Computed values

When MgAg4Ga2 [Fddd] is calculated with r²SCAN, the ε_2^inter(3 eV) is 7.8 and the ε_2^inter(5 eV) is 2.9.
When NiPdGe [P4/nmm] is calculated with r²SCAN, the ε_2^inter(0.5 eV) is 43, the ε_2^inter(0.75 eV) is 41, the ε_2^inter(1 eV) is 31, the ε_2^inter(1.25 eV) is 32, the ε_2^inter(1.5 eV) is 34 and the ε_2^inter(2 eV) is 18.
We ran r²SCAN on Ag3GeI2F6 [C2/m] and found that its ε_2^inter(3 eV) is 0.14 and its ε_2^inter(5 eV) is 2.7.
We ran r²SCAN on LaAg8Al4 [I4/mmm] and found that its ε_2^inter(3 eV) is 9.1 and its ε_2^inter(5 eV) is 5.1.